Simulation summary

Sr6TiO8 (Fm-3m), N on O's site, site 24e at 0.2 0 0 | r²SCAN with HSE06 band edges (remark: further charges may be stable) | no-phonon line energy for electron trapping by the defect in charge state 0 2.84 eV | reorganization energy for electron capture by the q = 0 defect 1.38 eV | average phonon energy ⟨ħω⟩ for electron trapping at a defect of charge 0 46 meV | lower bound on the electron–phonon coupling strength (Huang–Rhys S) for electron capture at defect charge 0 30.1 | configuration-coordinate crossing-point barrier for electron capture by the 0 charge state 0.38 eV | free-to-bound emission peak (radiative electron capture, initial q = 0) 1.46 eV
ScWN3 (No. 11), V_N defect, site 2e at 0.78 0.25 0.76 | r²SCAN with HSE06 band edges (remark: further charges may be stable) | E_ZPL (hole capture, initial charge +2) 1.61 eV | relaxation energy for hole capture in charge state +2 0.68 eV | ⟨ħω⟩ (h⁺ capture, initial q = +2) 49 meV | lower-bound Huang-Rhys factor for capture of a hole by the defect with charge +2 13.9 | classical activation energy for non-radiative capture of a hole by the defect with charge +2 0.32 eV | luminescence band maximum for radiative capture of a hole by the defect with charge +2 0.93 eV